Simulation summary

1. ZnO in the NaCl (B1) structure containing 4.17% lithium and 4.17% yttrium on the metal sites, stress-free, Zn44Li2Y2O48 SQS supercell, one configuration: r²SCAN (remark: the same calculation in HSE06 missed its lab check) calculated band gap (counting any defect levels) 1.78 eV
2. zinc blende AlN with Be on 12.5% of the cation sites and Ge on 12.5% of the cation sites, stress-free, one quasi-random Al36Be6Ge6N48 cell: r²SCAN (remark: the same calculation in HSE06 missed its lab check) calculated band gap (counting any defect levels) 3.34 eV
3. layered hexagonal Al0.75Sc0.25N alloyed with Mg and Hf (2.08% and 2.08% of the cation sublattice, respectively), flat layers imposed, stress-free, Al34Sc12HfMgN48 SQS supercell, one configuration: HSE06 on r2SCAN+rVV10 geometries (remark: this method missed its lab check) calculated band gap (counting any defect levels) 3.07 eV
4. Pca2₁ HfO2 with 6.25% Nd on cation sites, compensated by vacancies on 1.56% of O sites, (001) film, biaxial strain ε = 0%, one quasi-random cation arrangement in a Hf30Nd2O63 cell: HSE06 on r2SCAN+rVV10 geometries (remark: not checked against measurements; 4f levels left out) calculated band gap (counting any defect levels) 4.94 eV
5. Pca2₁ ZrO2 with 6.25% Ca on cation sites, compensated by vacancies on 3.12% of O sites, film constrained in plane to the (001) net of the polar phase, biaxially strained by -2%, own lowest-energy orientation, alloy modeled by one Zr30Ca2O62 SQS: HSE06 on r2SCAN+rVV10 geometries (remark: not checked against measurements) calculated band gap (counting any defect levels) 5.34 eV
6. polar orthorhombic (Pca21) HfO2 with Sr on 3.12% of the cation sites and Nb on 6.25% of the cation sites, stress-free, one quasi-random Hf29Nb2SrO64 cell: HSE06 (remark: not checked against measurements) calculated band gap (counting any defect levels) 4.68 eV
7. bilayer of BiTeBr (Te-Bi-Br from the bottom) in AbC BcA stacking, stacking listed bottom to top, anions in uppercase: HSE06 on r2SCAN+rVV10 geometries (remark: not checked against measurements) calculated band gap 1.46 eV
8. polar orthorhombic (Pca21) ZrO2 with Sn on 6.25% of the cation sites, clamped to the polar phase's (111) plane at -2% biaxial strain, in its own lowest orientation, one quasi-random Zr30Sn2O64 cell: HSE06 on r2SCAN+rVV10 geometries (remark: not checked against measurements) calculated band gap (counting any defect levels) 5.38 eV
9. layered hexagonal (held flat) ZnO with Cd on 8.33% of the cation sites, clamped to the wurtzite phase's (0001) plane at +3% biaxial strain, one quasi-random Zn44Cd4O48 cell: HSE06 on r2SCAN+rVV10 geometries (remark: this method missed its lab check) calculated band gap (counting any defect levels) 2.63 eV
10. antipolar orthorhombic (Pbca) ZrO2 with Al on 6.25% of the cation sites and compensating vacancies on 1.56% of the O sites, with the dopants filling adjacent cation planes in turn, normal to the polar phase's c axis, stress-free, Zr30Al2O63 cell: HSE06 on r2SCAN+rVV10 geometries (remark: not checked against measurements) calculated band gap (counting any defect levels) 5.37 eV
11. Pca2₁ Hf0.5Zr0.5O2 with 6.25% Sr on cation sites, compensated by vacancies on 3.12% of O sites, ε = +2% (biaxial), (111) film, Hf15Zr15Sr2O62 SQS supercell, uniform P reversal, oxygen moving across the cation planes via a Pbcm structure: HSE06 on r2SCAN+rVV10 geometries calculated band gap (at the transition state) 4.97 eV
12. a bilayer of HfSSe (S-Hf-Se from the bottom) on HfSe2 in AbC AcB stacking, sites lettered from the bottom, anions in capitals, strained to a common lattice: rev-vdW-DF2 with spin-orbit coupling (remark: not checked against measurements) calculated band gap 0.15 eV